{"formula": "spinel ZnRh₂O₄", "case": "under biaxial strain of +1% in the (001) plane", "xc": "CHGNet 0.3.0 (machine-learned potential)", "energy relative to the unstrained cell [meV/atom]": 0.886, "mean in-plane stress, positive in tension [GPa]": 1.244}